{"compound": "BaCuFS", "space_group": "P4/nmm, #129", "method": "DFT (r2SCAN)", "ab-plane hole mass [m₀]": 0.86}
{"compound": "Sr2MnNpO6", "space_group": "P21/c", "method": "r2SCAN+U", "effective mass of holes at 6° to the ab-plane normal [m₀]": 1.4, "hole effective mass along the b axis [m₀]": 2.3, "effective mass of holes at 6° to the a-axis [m₀]": 3.5}